First-principles data

According to transition-state theory on ωB97M-V//r²SCAN+rVV10, the reaction NH2* + H* → NH3(g) (recombinative desorption) at two neighbouring top atoms (B-NH2 and Ga-H) on GaN(0001) surface with spectator H adatoms away from the reaction site (H on three top atoms in four, 1.05 nm² cell) (remark: r2SCAN+rVV10 missed its lab check on barriers; the products lie above the transition state; the reference surface relaxed to a lower form) has a log₁₀ of the first-order rate constant for barrier crossing at 700 °C, in s⁻¹ of 4.2, a log₁₀ of the first-order rate constant for barrier crossing at 900 °C, in s⁻¹ of 5.7 and a log₁₀ of the first-order rate constant for barrier crossing at 1100 °C, in s⁻¹ of 6.7. According to CCSD(T)//ωB97X-D3(BJ), the gas-phase dissociative ionization e⁻ + SnH2(tBu) → SnH2 + tBu⁺ + 2 e⁻ (remark: not checked against measurements) has a thermodynamic threshold (T = 0 K) of 8.20 eV. According to ωB97M-V//ωB97X-D3(BJ), gaseous MoOCl2(py) (name: dichlorooxo(pyridine)molybdenum) (remark: not checked against measurements; a ground state's spin is unsure) has an adiabatic ionisation potential (AIP) of 7.14 eV. According to B2GP-PLYP-D3(BJ)//ωB97X-D3(BJ), the gas-phase EI fragmentation pathway RuH$_2$(CO)$_2$ + e⁻ → RuH(CO)$_2$ + H⁺ + 2e⁻ (remark: not checked against measurements) has a thermodynamic threshold (T = 0 K) of 16.51 eV. At the r²SCAN+rVV10//rev-vdW-DF2 level, the bond scission of adsorbed CF$_3$C(O)CC(CF$_3$)O that gives CF$_2$C(O)CC(CF$_3$)O* and F* on iridium (211) (remark: the same calculation in rev-vdW-DF2 missed its lab check) shows an E$_{TS}$ − E$_{IS}$, with the adsorbed reactant as initial state of 0.91 eV. According to harmonic transition-state theory on optB88-vdW//rev-vdW-DF2, the reaction Ru(Me-amd)(CO)2* → Ru(Me-amd)(CO)* + CO* on Ru(10-11) (Me-amd: N,N'-dimethylacetamidinate) (remark: the same calculation in rev-vdW-DF2 missed its lab check on barriers) has a log10 of the forward rate constant in s⁻¹ at 200 °C of 9.8, a log10 of the forward rate constant in s⁻¹ at 300 °C of 10.4 and a log10 of the forward rate constant in s⁻¹ at 400 °C of 10.9. At the r²SCAN on r²SCAN+rVV10 geometries level, a slab model of the orthorhombic Pca21 Hf$_{0.5}$Zr$_{0.5}$O$_2$ (111) surface (free-standing, 3 cation layers) (polar axis c, Hf and Zr in alternate planes, with 4 H2O taken up on each face per 45 Å² cell) (remark: not checked against measurements; some molecules are loosely bound and turn easily; sensitive to the arrangement of H) shows a vacuum-level shift on going from the negatively to the positively polarised face of -2.38 eV. At the rev-vdW-DF2 level, solid Ni(C4H11NO)(acac)2 (C4H11NO has SMILES CN(C)CCO) (molecular crystal, space group P-1, 2 formula units per primitive cell) (remark: this method missed its lab check on differences between like compounds; this functional's sublimation energies depend on the pseudopotentials) shows a static energy of sublimation ΔE$_{sub}$, phonons and molecular vibrations excluded of 152.4 kJ/mol, a ΔH$_{sub}$(298 K) of 147.4 kJ/mol, a ΔE (crystal → unrelaxed gas-phase molecules) of 180.5 kJ/mol and a single-molecule energy change on optimisation in vacuo from the solid-state geometry of -28.1 kJ/mol. According to ωB97X-D3(BJ), gaseous AlH(SiH3)(CH3) has a magnitude of the dipole moment of 1.15 D. According to ωB97M-V//PBE0-D3(BJ), the gas-phase reaction BH2(OiPr) → BH2 + OiPr (remark: not checked against measurements) has a bond dissociation enthalpy at 298 K of 596.3 kJ/mol, a free energy change ΔG for the reaction at 298 K, 1 bar of 546 kJ/mol, a free energy change ΔG for the reaction at 500 K, 1 bar of 510 kJ/mol and a free energy change ΔG for the reaction at 700 K, 1 bar of 475 kJ/mol. At the rev-vdW-DF2 level, free-standing 2H-MoSe$_2$ monolayer containing Hf_Mo beside V_Se shows a stable charge state at midgap Fermi level of -1 e. At the r²SCAN level, copper diselenide [Pa$\bar{3}$] (r2SCAN structure) shows an average Fermi velocity of 4.46 ×10⁵ m/s. According to PBE0-D3(BJ), the gas-phase reaction GaEt3 → GaEt2 + Et has a Ga-L bond length in the reactant (L = leaving ligand, bound through C) of 1.974 Å, a total Wiberg-Mayer bond order to the leaving ligand of 0.86, a relaxed force constant of the dissociating bond of 217 N/m, a Bader fragment charge of the leaving ligand before dissociation of -0.43 e and an electronic dissociation energy to frozen fragments of 332 kJ/mol. At the r²SCAN level, a Ga atom (bonded to 4 O; 3.09 Å from the defect) at an O vacancy (charge +2; the missing O was bonded to 1 In and 2 Zn; nearest metals Zn at 2.2 Å, In at 2.4 Å, Zn at 3.0 Å, Ga at 3.1 Å and Ga at 3.2 Å) in low-density a-InGaZnO$_4$ (ρ = 5.24 g/cm³) (remark: such values missed their lab check; a learned potential made the glass) shows a ⁷¹Ga quadrupole coupling C_Q (eQV_zz/h) of 16.4 MHz and a η (EFG) of 0.40. According to HSE06-D3(BJ)//r²SCAN+rVV10, the ligand transfer O* + BF3 → O-BF2* + F*, which hands F to a top Hf atom (originally bonded to 6 O) on clean monoclinic HfO$_2$($\bar{1}$11) surface (1.31 nm² cell) (remark: not checked against measurements; a higher saddle may lie on the way; the saddle covers only a later part of the step) has an E$_a$ from the adsorbed state of 0.43 eV and an apparent activation barrier relative to the separated reactants of -2.00 eV. At the r²SCAN + T-matrix and Boltzmann transport level, a substitutional Si impurity at the Al site (SiAl) in aluminium arsenide (charge +1, no free-carrier scattering, 1e20 defects/cm³) (remark: this method missed its lab check on dopants that give free carriers) shows a ⟨τ$_{ph}$-def⁻¹⟩ at 0.5 THz (mass difference only) of 3.4e-06 ns⁻¹, a ⟨τ$_{ph}$-def⁻¹⟩ at 1 THz (mass difference only) of 6e-05 ns⁻¹, a ⟨τ$_{ph}$-def⁻¹⟩ at 1.5 THz (mass difference only) of 0.00037 ns⁻¹, a ⟨τ$_{ph}$-def⁻¹⟩ at 2 THz (mass difference only) of 0.0017 ns⁻¹, a ⟨τ$_{ph}$-def⁻¹⟩ at 3 THz (mass difference only) of 0.018 ns⁻¹ and a ⟨τ$_{ph}$-def⁻¹⟩ at 4 THz (mass difference only) of 0.017 ns⁻¹. According to RPBE, Cl at the Σ3 (111)[1-10] symmetric tilt grain boundary in bcc Mo (1.45 solute atoms per nm²) (remark: the same calculation in r2SCAN missed its lab check) has a minimum segregation energy over all sites, relative to the most stable bulk Mo site (negative if bound) of -1.62 eV. At the PBE0-D3(BJ)//ωB97X-D3(BJ) level, gaseous MoMe5 (name: pentamethylmolybdenum) (remark: not checked against measurements) shows a vertical ionization potential of 7.06 eV, an ionization energy (adiabatic, cation rearranged) of 6.39 eV, a vertical electron affinity (VEA) of 0.13 eV, an adiabatic electron affinity (AEA) of 1.07 eV and an anion VDE of 2.22 eV. At the ωB97M-V//ωB97X-D3(BJ) level, gaseous SiFClI (name: chlorofluoroiodosilyl radical) shows an RMS radius of the vertically ionized orbital of 2.0 Å. At the r²SCAN level, GaAs [F-43m] (in uniaxial strain normal to (111), lateral lattice held) shows a strain energy at 1.2% tensile strain of 1.5 meV per atom, a strain energy at 3% tensile strain of 9.3 meV per atom, a strain energy at 6% tensile strain of 35.2 meV per atom, a strain energy at 9% tensile strain of 74.4 meV per atom and a strain energy at 12% tensile strain of 123.2 meV per atom. At the RPBE//rev-vdW-DF2 level, SiCl$_2$I$_2$(ads) → SiCl$_2$I(ads) + I(ads) on hexagonal MoSi$_2$(10$\bar{1}$1) (Si termination) (remark: the surface itself rearranges; the reactant is unbound in this method, so this means little) shows an E$_{TS}$ − E$_{IS}$, with the adsorbed reactant as initial state of 0.80 eV. At the r²SCAN+rVV10 level, a suspended 6-cation-layer-thick TiO$_2$ membrane cut parallel to the (100) plane of anatase (I41/amd) (bare) (remark: the same calculation in HSE06 missed its lab check; the k-mesh can miss a band edge) shows a mean bulk-based ionization potential (IP) of the top and bottom surfaces of 7.44 eV. According to ωB97M-V//ωB97X-D3(BJ), removal of one neutral oxygen atom from gaseous ReOCl⁻ to leave ReCl⁻ (remark: not checked against measurements; includes a large, rough spin-orbit shift) has an E$_{diss}$ at 0 K of 6.98 eV. According to r²SCAN+rVV10, layered hexagonal phase of Zn$_{0.67}$Mg$_{0.33}$O with gallium on 12.5% of the cation sites and a compensating cation-vacancy concentration of 6.25% of those sites, constrained to stay flat (stress-free, one quasi-random Zn23Mg16Ga6O48 cell) has a Zn effective coordination number of 4.6, a mean interatomic distance from Zn to its bonded neighbors of 2.032 Å, a Mg effective coordination number of 4.7, a mean interatomic distance from Mg to its bonded neighbors of 2.018 Å, a Ga effective coordination number of 4.5 and a mean interatomic distance from Ga to its bonded neighbors of 1.913 Å.